{"compound": "LaOBiS2", "system": "atomically thin sheet", "method": "RPBE", "electron affinity χ [eV]": 4.29}
{"compound": "WMoSe4", "system": "atomically thin sheet, +3% equibiaxial in-plane strain", "method": "PBEsol", "electron affinity χ [eV]": 4.09}
{"compound": "P", "system": "atomically thin sheet, uniaxially strained by -0.8% along a shortest lattice vector", "method": "r²SCAN", "electron affinity χ [eV]": 4.23}
{"compound": "CdSe", "system": "sheet", "method": "HSE06@PBE", "electron affinity χ [eV]": 4.47}
{"compound": "NbSeI2", "system": "sheet", "method": "HSE06", "electron affinity χ [eV]": 4.45}
{"compound": "Ge4SSeTe2", "system": "sheet, +1% biaxial strain in its plane", "method": "PBE", "remark": "doubtful", "electron affinity χ [eV]": 3.90}
{"compound": "AsSbSeTe2", "system": "atomically thin sheet", "method": "LDA", "electron affinity χ [eV]": 4.36}
{"compound": "GaSe", "system": "atomically thin sheet, +1.5% equibiaxial in-plane strain", "method": "PBEsol+D3", "electron affinity χ [eV]": 3.98}